Calculated properties

Formula & Space group & System & Method & Remark & Result \\
\hline
MgAl2O4 & Cmcm & +2.4% biaxial strain in the (001) plane & PET-MAD-S 1.6 (machine-learned potential) & - & strain-induced change in total energy 13.11 meV atom⁻¹; average in-plane stress (tensile positive) 9.798 GPa \\
Ta$_{3}$Si$_{4}$Ge$_{2}$ & C2, monoclinic & - & r²SCAN & - & average of the 10 shortest interatomic distances from the Ta site 2.730 angstrom \\
MoW$_{3}$Te$_{8}$ & Imm2, orthorhombic & -2% equibiaxial strain in (010) & r2SCAN+rVV10 & - & longest center-to-vertex distance in the W coordination polyhedron 2.715 angstrom; strain along the (010) plane normal 1.062 % \\
CaCu$_{6}$Ge$_{2}$ & P4/mmm, tetragonal & - & PET-OMAD-S (machine-learned potential) & - & G$_{VRH}$ 36.83 GPa; Young's modulus (Voigt–Reuss–Hill average) 98.24 GPa; elastic stiffness coefficient c$_{11}$ 167.2 GPa; elastic stiffness coefficient c$_{12}$ 28.32 GPa; elastic stiffness coefficient c$_{13}$ 90.56 GPa; elastic stiffness coefficient c$_{33}$ 147.3 GPa \\
IrO$_{3}$ & R$\bar{3}$c, rhombohedral & +2% equibiaxial strain in (11$\bar{2}$0) & r²SCAN & - & mean atomic volume 11.1 Å³/atom \\
Hf$_{3}$ZrS$_{8}$ & C2/m, monoclinic & - & rev-vdW-DF2 & - & total energy with respect to the R$\bar{3}$m-ordered phase 0.007 meV atom⁻¹ \\
AlInTe3 & R3m & - & rev-vdW-DF2 & - & formation enthalpy -0.34 eV per atom \\
Ru$_{2}$CuAl$_{6}$ & Immm, orthorhombic & - & r2SCAN+rVV10 & - & computed electronic band gap 0.00 eV \\
TiCuB & R3m, rhombohedral & - & PET-OMat-S (machine-learned potential) & - & formation enthalpy -0.45 eV per atom \\
TiAg8 & I4/mmm & - & PBEsol+DMFT & - & largest long-lived d-shell local moment in the paramagnetic state 1.018 μ_B; maximum equal-time d-shell moment 1.886 μ_B; quasiparticle mass enhancement 1.595 \\
C5H10CdN4O4S2 & P212121 & at 6 GPa & vdW-DF-cx & - & electron effective mass 3.20 m_e \\
Co3PtNi2 & I41/amd & +2.4% biaxial strain in the (001) plane, other dimensions held & r²SCAN & - & total magnetic moment per atom 1.27 μ_B/atom \\
C$_{12}$H$_{16}$NiO$_{2}$S$_{8}$ & P$\bar{1}$, triclinic & pressure: 4 GPa & evGW0@r2SCAN & - & computed electronic band gap 1.56 eV \\
Na$_{2}$AgTlF$_{6}$ & R3, rhombohedral & -3% equibiaxial strain in (11$\bar{2}$0) & LDA & - & electron effective mass 0.57 m_e \\
tetragonal perovskite SrZrO$_{3}$ & - & pressure: 3 GPa & LDA & doubtful & harmonic average of the effective mass of holes over crystal directions 0.783 m_e \\
La2Ti2HfZrPt4 & C222 & - & GGA-PBEsol & - & density of electronic states g(E) within roughly 0.2 eV on either side of the Fermi level 0.781 states/eV per atom; G$_{VRH}$ 39.04 GPa; Young's modulus (Voigt–Reuss–Hill average) 106.4 GPa; ν (Hill average) 0.362; longitudinal sound velocity v$_{l}$ (polycrystalline) 4.052 km s⁻¹; shear sound speed (polycrystalline) 1.884 km s⁻¹ \\
RhPd$_{8}$ & I4/mmm, tetragonal & - & GFN1-xTB (tight binding) & - & mean atomic volume 15.7 Å³/atom \\
Hg3SeTe2 & C2 & - & PET-OMAD-S (machine-learned potential) & - & mean atomic volume 28.4 Å³/atom \\
Ba$_{7}$Sc$_{3}$N$_{2}$ & I4/mmm, tetragonal & - & GGA-PBEsol & - & formation enthalpy 0.16 eV per atom \\
B6NP5 & Pmm2 & - & GGA-PBEsol & - & harmonic average of the effective mass of holes over crystal directions 0.291 m_e; G$_{VRH}$ 148.2 GPa; Young's modulus (Voigt–Reuss–Hill average) 350.2 GPa; median photon energy hν for optical transitions 6.117 eV; ν (Hill average) 0.181 \\
TiNbN$_{2}$ & P4/mmm, tetragonal & +0.8% equibiaxial strain in (001) & vdW-DF-cx & doubtful & strain-induced change in total energy 2.614 meV atom⁻¹ \\
Mo & Im-3m & -1.2% uniaxial strain along [001] & PBEsol+DMFT & - & largest long-lived d-shell local moment in the paramagnetic state 0.000 μ_B; maximum equal-time d-shell moment 1.748 μ_B; quasiparticle mass enhancement 1.103 \\
Ba2Cr4As4N & Pmmm & spins ferromagnetic & GGA-PBEsol & - & total magnetic moment per atom 0.68 μ_B/atom \\
Cl & I4/m, tetragonal & - & LDA & - & computed electronic band gap 2.37 eV \\
Ti$_{4}$O$_{5}$ & I4/m, tetragonal & - & WC & doubtful: it includes the strain energy of another functional's geometry & formation enthalpy -2.93 eV per atom \\
Pt$_{3}$CuAl$_{3}$ & R3m, rhombohedral & - & EAM (force field) & doubtful: it relaxed to a cell whose proportions differ from the given one's by over 8%; without LO-TO splitting & highest Γ-point phonon frequency 289 cm-1 \\
Sr$_{3}$Pb$_{3}$N$_{2}$Bi$_{2}$ & P$\bar{3}$m1, trigonal & - & PET-OMat-S (machine-learned potential) & - & mean atomic volume 28.8 Å³/atom \\
ZrW$_{2}$NbC$_{4}$ & C2/m, monoclinic & - & vdW-DF2 & doubtful: the cells may differ in a second way, such as a distortion that only some of them made, so their differences needn't come from the stated change & formation enthalpy -0.31 eV per atom \\
dreyerite (BiVO$_{4}$) & - & ε_[001] = +1.5%, uniaxial & GGA-PBEsol & - & computed electronic band gap 2.56 eV \\
La4SeS3O4 & Cm & at 2 GPa & LAK & - & computed electronic band gap 1.86 eV \\
Cu$_{3}$AgTiTe$_{4}$ & I222, orthorhombic & - & GGA-PBEsol & - & mean atomic volume 24.0 Å³/atom \\
In$_{3}$Al$_{2}$N$_{4}$Sb & R3m, rhombohedral & pressure: 4.5 GPa & GGA-PBEsol & - & density of electronic states g(E) within roughly 0.2 eV on either side of the Fermi level 0.207 states/eV per atom \\